| Formula | Symmetry | Functional | Remark | Formation energy from the elements [eV per atom] |
|---|---|---|---|---|
| tetragonal AuGa₃As₂Se₂ | P4̄m2 | HSE06 | - | -0.43 |
| orthorhombic IrCuO₄ | Cmmm | revTPSS | doubtful: it includes the strain energy of another functional's geometry | -0.50 |